DFT results

Compound	Space group	System	Theory	Result
NaAu₂Tl(213̄0)	P6₃/mmc, No. 194	-	DFT-r2SCAN	surface energy 0.4 J/m²
Zr₄AsN₄Br₂	R3̄m, No. 166	-	r2SCAN+rVV10	volume 17 Å³ per atom
ScTaNb₄S₁₈	Pm, No. 6	-	DFT-r2SCAN	width of the hyperbolic range of photon energy 0.62 eV; chroma C* 5; lightness L* 61; redness a* 5; yellowness b* -1; least plasma energy over polarisations 0.48 eV
Hf₃ZrNb₂Al₂(101̄1)	P6̄m2, No. 187	-	DFT-r2SCAN	surface energy 1.8 J/m²
ordered Sc₀.₁₂₅Ga₀.₈₇₅N	Cm, No. 8	-	DFT-r2SCAN	energy of formation -0.8 eV per atom
ReTeSe	F-43m	-	DFT-r2SCAN	volume 23 Å³ per atom
SrMg₂N₂	Pnma, No. 62	-	DFT-HSE06	net moment 0.0 μB per atom
Rb₈AuIn₁₁	R3̄c, No. 167	temperature: 300, mass of: Au, mass: 35.0	Boltzmann equation in r2SCAN, with Au's mass set to 35	mean width of the phonons, as a share of their frequency, at 300 K by the Boltzmann equation in r2SCAN, with one element's mass changed 8.11 %